Computed values

- monoclinic HfO2(010) between Mo(110) electrodes with 5.6 more O per nm², Hf atom (bonded to 6 O at 2.05 to 2.26 Å and 1 N at 2.09 Å; bonded to the added N; 3.2 Å into the monoclinic HfO2(010) from the electrode's outer plane) at N on O's site (1.7 Å into the monoclinic HfO2(010) from the electrode's outer plane) in a stack: r2SCAN (remark: one small model of the interface) Bader charge of Hf (ground state) 2.67 e, gain of electrons on the atom with a core hole (in the bands within about 1 eV of the Fermi level) 0.23